Calculated properties

When an O atom (neighbours Zn at 1.88 Å (which has 2 O), Zn at 1.89 Å (4 O), In at 2.14 Å (5 O); 3.3 Å from the defect) at an O vacancy (charge 0; the missing O was bonded to 2 In, 1 Ga and 1 Zn; nearest metals Zn at 1.5 Å, Ga at 1.6 Å, In at 2.3 Å, In at 2.6 Å and Zn at 3.8 Å) in amorphous InGaZnO4 of low density (5.53 g/cm³) is calculated with HSE06 on r²SCAN geometries (remark: such values missed their lab check; a learned potential made the glass), the oxygen-17 quadrupolar coupling C_Q is 5.17 MHz and the asymmetry parameter of the nuclear quadrupole interaction is 0.29.